bare alpha-quartz SiO2 (0001) with a siloxane (Si–O–Si) bridged termination, N atom (in C3H8N; bonded to 2 C, and to 2 Si of the surface) of the adsorbed product of the step Hf(NEtMe)4 → Hf(NEtMe)3* + NEtMe*, adsorbate coverage of 0.70 per nm² by r2SCAN on r2SCAN+rVV10 geometries (remark: the product may have lower forms) → N Bader charge (ground state) -1.63 e, N Bader charge (core-hole state, incl. hole charge) -1.38 e, Bader electrons gained by the adsorbate upon core-hole creation (overestimates the charge transfer) 0.20
3-atom W cluster on hydroxylated monoclinic HfO2(-111), with 2.3 terminal OH and 2.3 bridging OH per nm², lowest-energy geometry found, no chemical reaction with the support by r2SCAN+rVV10 (remark: this method missed its lab check; rests on an intact structure that is metastable against reacting with the surface) → per-atom dissociation energy of the supported cluster into isolated adatoms 2.02 eV, energy cost of splitting off one atom as an isolated adatom 3.43 eV, formation energy per atom with respect to bulk metal 3.96 eV, binding energy per atom relative to free atoms (positive = bound) 4.39 eV
clean rhodium (111) surface, ordered monolayer of the phosphonic acid C4H11O3P (R-PO(OH)2 → RPO3H* + ½ H2, R = butyl), packing density 3.22 molecules/nm², 1 per supercell by rev-vdW-DF2 → tail gauche bond count 0 per cell, mean number of surface anchoring bonds 2 per molecule, average length of the bonds between the molecule's oxygen and surface rhodium 2.12 Å
bare ZrN(100), ordered monolayer of the thiol C4H10S (R-SH → RS* + ½ H2, R = butyl), 3.18 molecules per nm², 1 per cell by rev-vdW-DF2 → tail gauche bond count 0 per cell, mean number of surface anchoring bonds 2 per molecule, average length of the bonds between the molecule's sulfur and surface zirconium 2.75 Å
wurtzite GaN [P63mc], In on Ga's site next to Li on Ga's site, charge -1, spin 1/2, about Cs symmetry, nucleus: Ga with 4 N at 1.93 to 1.97 Å, 1.94 Å from the atom with the most spin by r2SCAN on HSE06 geometries (remark: the isotropic part lacks core polarization; in a test radical the isotropic part was over 25% off the all-electron value) → A_iso(⁶⁹Ga) -88.2 MHz, ⁶⁹Ga anisotropic hyperfine parameter b (A∥ = a + 2b) -1.01 MHz
aqueous cleavage of the Si-Si bond of Si(NH2)3-SiH3 (a cluster model of silicon-rich nitride) by water, +3 explicit H2O, pure H2O, associative by DLPNO-CCSD(T)/CBS//B3LYP-D4 plus ωB97M-V/SMD solvation (remark: this method missed its lab check) → complexation free energy at 25 °C (reactant complex minus separated reactants) 14.8 kJ/mol, G(TS1) − G(separated reactants) for Si–O bond formation with H transfer at 25 °C 81.9 kJ/mol, Gibbs free energy at 25 °C of adduct intermediate Int1 referenced to the infinitely separated reactants -3.0 kJ/mol, G_rel of the second TS (Si–Si bond rupture, 25 °C, zero at the isolated reactants) 55.1 kJ/mol, G_rel of intermediate 2 after bond scission and attachment of a new group to the center (25 °C, reference: separated reactants) 29.9 kJ/mol, ΔG(TS3, H transfer) vs. separated reactants at 25 °C 39.4 kJ/mol
amorphous In-Ga-Zn-O (In:Ga:Zn = 3:1:1), In atom (bonded to 5 O; 2.39 Å from the defect) at interstitial H (charge +1; as a hydroxyl; nearest metals In at 2.4 Å, Zn at 2.6 Å, In at 2.6 Å, In at 2.9 Å and Ga at 3.0 Å) by DFT-r2SCAN (remark: such values missed their lab check, which had only other elements; a learned potential made the glass) → C_Q(¹¹⁵In) 224 MHz, EFG asymmetry parameter η 0.28
the gas-phase protolysis SiHCl2OCH3 + CH3OH → SiCl2(OCH3)2 + H2 by PW6B95-D3(BJ)//ωB97X-D3(BJ) (remark: the same calculation in ωB97M-V missed its lab check on activation energies) → activation enthalpy at 298 K relative to the separated reactants on the singlet surface 113.1 kJ/mol
PF3 adsorbed on (110)-oriented, Al/Rh-terminated RhAl after prior adsorption of 7.9 P atoms per nm², surface cell area 1.01 nm² by rev-vdW-DF2 (remark: the layer has a lower arrangement that the search missed; the search may have missed a lower arrangement of the layer) → adsorbate net charge from Bader charge analysis -0.09 e, adsorption-induced work function change 0.25 eV, highest harmonic vibrational frequency of the adsorbate 807 cm-1
diamond cubic elemental silicon, S_Si-N_i complex, charge 0, spin 1/2, about Cs symmetry, nucleus: Si with 4 Si at 2.35 to 2.36 Å, 3.87 Å from the atom with the most spin by r2SCAN on HSE06 geometries (remark: the cell is far too small for this state; the isotropic part lacks core polarization) → ²⁹Si Fermi contact term -21.3 MHz, ²⁹Si anisotropic hyperfine parameter b (with A∥ = a + 2b) -0.79 MHz
4H-carborundum, Si_C-Va_C complex, lowest-energy configuration for each charge state by DFT-HSE06 (remark: not checked against measurements) → formation energy relative to the unstrained crystal at -1.5% hydrostatic volume strain, charge +1, Fermi energy at the valence band edge 280 meV, formation energy relative to the unstrained crystal at +1.5% hydrostatic volume strain, charge +1, Fermi energy at the valence band edge -285 meV, formation energy at -2% (001) biaxial strain relative to the unstrained crystal, charge state +1, Fermi level at the valence band maximum 560 meV, ΔE_form (-1% strain, uniaxial stress ∥ [100], q = +1, EF at VBM, most stable orientation) 60 meV, ΔE_form (+1% strain, uniaxial stress ∥ [100], q = +1, EF at VBM, most stable orientation) -158 meV
Cl_O in amorphous In-Zn oxide (In:Zn = 5:1) by HSE06 (relaxed in HSE06) (remark: a learned potential made the glass; not checked against measurements; the sites that gave a value needn't be typical; some of the neutral vacancies are shallow in r2SCAN, and may ionise in a larger cell) → standard deviation over sites of the Fermi level, counted upwards from the conduction band minimum, at which the ion takes two electrons and parts into a neutral O vacancy and a distant ion (charge +1) 0.51 eV